Simulation summary

- Zn$_{5}$S$_{3}$Se$_{2}$ (Cm), neutral vacancy on the sulfur sublattice (VS) (site 3 of 3), 30-atom supercell, referenced to the pure elements: PBEsol formation energy E$_{f}$ 3.71 eV
- InGaZnO$_{4}$ (Imma), neutral vacancy on the oxygen sublattice (VO) (next to 2 Ga, 1 In and 1 Zn), 28-atom supercell, referenced to the pure elements: r²SCAN formation energy E$_{f}$ 4.66 eV
- PtInAl (F-43m), neutral Al-on-Pt antisite, 24-atom cell, from the pure elements: LDA (remark: doubtful: it includes the strain energy of another functional's geometry) formation energy E$_{f}$ 1.81 eV
- ZrTaIr$_{2}$Si$_{2}$ (Pmn2$_{1}$), neutral silicon-on-iridium antisite defect (SiIr) (site 2 of 2), 24-atom supercell, referenced to the pure elements: PBE (remark: doubtful: it includes the strain energy of another functional's geometry) formation energy E$_{f}$ 1.98 eV
- YB$_{6}$ (Pm-3m), neutral native boron interstitial (B$_\text{i}$), 28-atom host supercell, Y-rich regime: SevenNet-0 (machine-learned potential) (remark: doubtful) formation energy E$_{f}$ 1.23 eV
- MgAl2 (P-3m1), neutral Mg vacancy, 24-atom cell, Al-rich: r²SCAN (remark: doubtful: it includes the strain energy of another functional's geometry) formation energy E$_{f}$ 0.92 eV
- HfTa$_{3}$C$_{4}$ (Pm-3m), neutral vacancy on the tantalum sublattice (VTa), 32-atom supercell, referenced to the pure elements: r²SCAN (remark: doubtful) formation energy E$_{f}$ 4.37 eV
- Nb$_{3}$WC$_{4}$ (Pm-3m), neutral vacancy on the carbon sublattice (VC) (next to 6 Nb), 32-atom supercell, referenced to the pure elements: SevenNet-l3i5 (machine-learned potential) formation energy E$_{f}$ -0.20 eV
- Zn2SeTe (R3m), neutral Te vacancy, under +0.5% of biaxial strain in the (0001) plane ({111} on the underlying cubic axes), 28-atom cell, from the pure elements: r²SCAN (remark: doubtful: it includes the strain energy of another functional's geometry) formation energy E$_{f}$ 2.86 eV
- Ge$_{3}$Si (P3m1), neutral vacancy on the germanium sublattice (VGe) (next to 3 Ge and 1 Si), 36-atom host supercell, Ge-rich regime: LDA (remark: doubtful: it includes the strain energy of another functional's geometry) formation energy E$_{f}$ 2.70 eV
- Mo$_{4}$S$_{2}$SeTe$_{5}$ (Pm), neutral vacancy on the tellurium sublattice (VTe) (site 4 of 5), 24-atom supercell, referenced to the pure elements: r²SCAN+rVV10 (remark: doubtful: it includes the strain energy of another functional's geometry) formation energy E$_{f}$ 2.48 eV
- SnGeSe$_{2}$ (Pmc2$_{1}$), neutral germanium-on-tin antisite defect (GeSn), 32-atom supercell, referenced to the pure elements: rVV10 formation energy E$_{f}$ 0.42 eV
- VTaO$_{4}$ (Cmmm), neutral vanadium-on-tantalum antisite defect, 24-atom supercell, referenced to the pure elements: revTPSS (remark: doubtful: it includes the strain energy of another functional's geometry) formation energy E$_{f}$ 0.90 eV
- CdHgSSe (R3m), neutral vacancy on the mercury sublattice (VHg), 28-atom supercell, referenced to the pure elements: PET-OMat-S (machine-learned potential) formation energy E$_{f}$ 2.06 eV
- WMoTe$_{4}$ (P-6m2), neutral vacancy on the molybdenum sublattice (VMo), 24-atom supercell, referenced to the pure elements: rev-vdW-DF2 formation energy E$_{f}$ 2.94 eV
- ε-InSe (P-6m2), neutral selenium-on-indium antisite defect (SeIn) (site 2 of 2), (0001) biaxial strain ε = +2%, 32-atom cell, Se-rich limit: PBE+D3(BJ) formation energy E$_{f}$ 1.27 eV
- TiSiTaC$_{3}$ (Imm2), neutral tantalum-on-titanium antisite defect (TaTi), 30-atom supercell, referenced to the pure elements: PBE formation energy E$_{f}$ 0.61 eV
- Ga5AlAs6 (R3), neutral As-on-Ga antisite (site 1 of 3), 24-atom cell, from the pure elements: PBEsol formation energy E$_{f}$ 1.93 eV
- In4AlAs5 (Cm), neutral In vacancy (site 1 of 4), 30-atom cell, from the pure elements: PBE (remark: doubtful) formation energy E$_{f}$ 3.18 eV
- BiSb3SeTe5 (Cm), neutral Te vacancy (site 3 of 5), 30-atom cell, from the pure elements: TPSS (remark: doubtful: it includes the strain energy of another functional's geometry) formation energy E$_{f}$ 1.19 eV
- magnesite (MgCO$_{3}$), neutral vacancy on the oxygen sublattice (VO), 40-atom supercell, referenced to the pure elements: PBEsol formation energy E$_{f}$ 5.25 eV
- ZrTiO$_{4}$ (I-4m2), neutral titanium-on-zirconium antisite defect (TiZr), +1.6% biaxial (001) strain, 30-atom supercell, elemental reference states: MACE-MPA-0+D3(BJ) (machine-learned potential) formation energy E$_{f}$ 0.94 eV
- GeSi5 (I-4m2), neutral Ge vacancy, 30-atom cell, Ge-rich: PBEsol formation energy E$_{f}$ 3.25 eV
- LiBO$_{2}$ (I-42d), neutral native oxygen interstitial (O$_\text{i}$), 32-atom supercell, referenced to the pure elements: SevenNet-0+D3(BJ) (machine-learned potential) formation energy E$_{f}$ 2.58 eV